scandium orthoaluminate [R3m] | GGA-PBE | static k value 16
AlGaInP3 [P3m1], (0001)-plane biaxial strain: -2% | GGA-PBEsol (remark: doubtful) | static k value 12
Ga2InSc3N6 [P3m1], (0001)-plane biaxial strain: -3.6% | GGA-PBEsol (remark: doubtful) | static k value 37
H-lanthanum orthoborate [P2_1/m] | GGA-PBE | static k value 19; vs expt.: LaBO3 (Pnma): static permittivity 12.5 (ceramic, at microwave frequency)